Task: estimate the r2SCAN on HSE06 geometries result for the complex formed by C substituting for N and Be substituting for Al in wurtzite aluminium nitride (charge -1, spin 1/2, about C3v symmetry, nucleus: Al with 4 N at 1.88 to 1.90 Å, 4.32 Å from the atom with the most spin, mean of 6 alike).
Answer: quadrupole coupling constant CQ(²⁷Al) 2.15 MHz and atomic spin population (Voronoi partitioning) 0.002 electrons